r2SCAN gives Sc₂Ir [Fd3̄m, No. 227] a magnetic moment of 0.00 μB/atom.
r2SCAN gives SrIn₂GeO₆ [P2₁/c, No. 14] a magnetic moment of 0.00 μB/atom.
r²SCAN+rVV10 predicts that Fe₂Au₅As₃ [I4/mmm, No. 139] has a magnetic moment of 0.00 μB/atom.
r²SCAN+U gives W5O12 [Pbcn] a magnetic moment of 0.00 μB/atom.
In the lab, Fe3Al (Fm-3m) shows a saturation moment per atom of 1.3 μB. r2SCAN predicts that D03 Fe₃Al has a magnetic moment of 1.86 μB/atom.
r2SCAN predicts that Gd₃O₄ [P3̄m1, No. 164] (remark: the magnetic order is undecided) has a magnetic moment of 0.20 μB/atom.
r2SCAN gives Fe3Cu5 [C2/m] (remark: the magnetic order is undecided) a magnetic moment of 0.00 μB/atom.
r²SCAN+rVV10 gives CoBi₃ [P2₁/c, No. 14] a magnetic moment of 0.00 μB/atom.
r2SCAN gives Y₂Cr₃Sn₅ [Imma, No. 74] a magnetic moment of 0.00 μB/atom.
r²SCAN+rVV10 predicts that InHfPSe₆ [P2₁/m, No. 11] has a magnetic moment of 0.00 μB/atom.
r²SCAN+rVV10 predicts that Rh₂Si₂Se [P2₁, No. 4] has a magnetic moment of 0.00 μB/atom.
r2SCAN gives Pt₃Ga₂As [Pnma, No. 62] a magnetic moment of 0.00 μB/atom.
r²SCAN+rVV10 predicts that ScPtGe2As5 [C2/m] has a magnetic moment of 0.00 μB/atom.
r²SCAN+rVV10 predicts that NbNi₃Se₅ [C2/m, No. 12] has a magnetic moment of 0.00 μB/atom.
r2SCAN predicts that Sc3MgSi [Cmcm] (remark: the magnetic order is undecided) has a magnetic moment of 0.30 μB/atom.
r²SCAN+rVV10 predicts that BiSc₂F₃ [P1̄, No. 2] has a magnetic moment of 0.00 μB/atom.
r²SCAN+rVV10 predicts that CoHfS₃ [Pnma, No. 62] has a magnetic moment of 0.00 μB/atom.
r²SCAN+rVV10 predicts that Ti₃S₄F [P1, No. 1] has a magnetic moment of 0.02 μB/atom.
r2SCAN gives SrCaHf2O6 [Pmc21] a magnetic moment of 0.00 μB/atom.
r2SCAN gives Ru3O4 [P2/m] a magnetic moment of 0.01 μB/atom.
r²SCAN+rVV10 gives Cu₂HgBeO₅ [P2, No. 3] (remark: the magnetic order is undecided) a magnetic moment of 0.01 μB/atom.
r2SCAN predicts that ScPtZn₂ [P4/mmm, No. 123] has a magnetic moment of 0.00 μB/atom.
r2SCAN predicts that Bi2ZnO6 [P42/mnm] has a magnetic moment of 0.00 μB/atom.
r²SCAN+rVV10 gives MgGeO₂(OH)₂ [P2₁, No. 4] a magnetic moment of 0.00 μB/atom.
r2SCAN predicts that Al₃B₂ [Cmmm, No. 65] has a magnetic moment of 0.00 μB/atom.
r²SCAN+rVV10 predicts that BiCrBPTe₆ [R3̄, No. 148] has a magnetic moment of 0.30 μB/atom.
r2SCAN predicts that SrSc₃As₃ [P4/nmm, No. 129] (remark: the magnetic order is undecided) has a magnetic moment of 0.05 μB/atom.
r²SCAN+rVV10 predicts that Y₂PtSe₄ [P1̄, No. 2] has a magnetic moment of 0.00 μB/atom.
r2SCAN predicts that Sr₃Mo₂Al₃ [P4/nmm, No. 129] (remark: the magnetic order is undecided) has a magnetic moment of 0.04 μB/atom.
r2SCAN predicts that LaPtSb [F-43m] has a magnetic moment of 0.00 μB/atom.
r2SCAN gives Ca₄P₂Se [Pnma, No. 62] a magnetic moment of 0.00 μB/atom.
r2SCAN gives Au₂ScRuO₆ [Imma, No. 74] (remark: the magnetic order is undecided) a magnetic moment of 0.00 μB/atom.